First-principles data

trigonal K<sub>2</sub>RbI<sub>3</sub> (space group P-3m1, no. 164), (11-20) face, t<sub>film</sub> = 12.6 Å | PBEsol | surface energy 0.19 J/m2
tetragonal La<sub>2</sub>Ca<sub>4</sub>As<sub>3</sub>O<sub>2</sub> (space group I4/mmm, no. 139), (101) face, t<sub>film</sub> = 4.4 Å | r²SCAN | surface energy 0.78 J/m2
Mg4YPt5 (space group P4/mmm), (101) surface, 9.8 Å film | r²SCAN | surface energy 1.59 J/m2
trigonal AlIn<sub>2</sub>NAs<sub>2</sub> (space group P3m1, no. 156), (11-20) face, t<sub>film</sub> = 7.9 Å | r²SCAN+D3(BJ)-ATM | surface energy 0.63 J/m2
tetragonal WTa<sub>2</sub>Si<sub>2</sub> (space group P4/mbm, no. 127), (101) face, t<sub>film</sub> = 12.4 Å | MACE-MPA-0 (machine-learned potential) | surface energy 2.50 J/m2
tetragonal RuZr<sub>5</sub> (space group P4/mmm, no. 123), (110) face, t<sub>film</sub> = 4.6 Å | HSE06 (remark: doubtful: it includes the strain energy of another functional's geometry) | surface energy 1.52 J/m2
rhombohedral In<sub>3</sub>Se (space group R-3m, no. 166), (10-10) face, t<sub>film</sub> = 6.8 Å | HSE06 (remark: doubtful: it includes the strain energy of another functional's geometry) | surface energy 0.26 J/m2
monoclinic AuAgK<sub>2</sub>S<sub>2</sub> (space group C2/m, no. 12), (010) face, t<sub>film</sub> = 6.3 Å | TM (remark: doubtful: it includes the strain energy of another functional's geometry) | surface energy 0.27 J/m2
TiCo6Si6 (space group P6/mmm), (10-11) surface, 7.3 Å film | PBEsol | surface energy 2.38 J/m2
CdHg2SeTe2 (space group Cmc21), (010) surface, 11.7 Å film | vdW-DF2 (remark: doubtful: it includes the strain energy of another functional's geometry) | surface energy 0.18 J/m2
monoclinic Ru<sub>2</sub>GeSi (space group P2<sub>1</sub>, no. 4), (100) face, t<sub>film</sub> = 9.5 Å | LAK (remark: doubtful: it includes the strain energy of another functional's geometry) | surface energy 1.66 J/m2
hexagonal TlMg<sub>2</sub> (space group P-62m, no. 189), (10-10) face, t<sub>film</sub> = 7.0 Å | rVV10+SOC | surface energy 0.63 J/m2